DFT results

PBE+D4 run on orthorhombic AsB4N3 (Pmm2), under biaxial strain of -0.5% in the (100) plane finished: calculated Eg = 0.00 eV
PBE0@PBE run on SbNbO4 (Pnna) finished: calculated Eg = 4.58 eV; vs expt.: SbNbO4 (Pna21): band gap = 3.12 eV (powder)